Computed values

an O vacancy near the interface of monoclinic-phase HfO₂(001) on an amorphous SiO₂ layer (1.7 Å into the monoclinic HfO2 from interface 2, at a site bonded to 3 Hf) was studied in HSE06 (remark: one site in one model; this method missed its lab check), where its a_iso (177Hf, atom with the most spin, q = +1) equals 151.5 MHz.

oxygen vacancy (V_O) close to the interface between amorphous HfO₂ and amorphous Al₂O₃ (5.2 Å into the amorphous HfO2 from interface 2, at a site bonded to 4 Hf) was studied in HSE06 (remark: one site in one model; this method missed its lab check), where its a_iso (177Hf, atom with the most spin, q = -1) equals 207.0 MHz.

Within HSE06, an O vacancy near an interface of the HfO₂/SiO₂/Si(001) stack (4.5 Å into the amorphous HfO2 from interface 2, the first interface of SiO2 with HfO2, at a site bonded to 3 Hf) (remark: one site in one model; this method missed its lab check) is found to have an a_iso (177Hf, atom with the most spin, q = +1) of 351.5 MHz.

oxygen vacancy (V_O) close to the interface between amorphous Hf₀.₅Zr₀.₅O₂ and amorphous SiO₂ (2.7 Å into the amorphous Hf0.5Zr0.5O2 from interface 1, at a site bonded to 2 Hf + 1 Zr) was studied in HSE06 (remark: one site in one model; this method missed its lab check), where its a_iso (177Hf, atom with the most spin, q = +1) equals 88.6 MHz.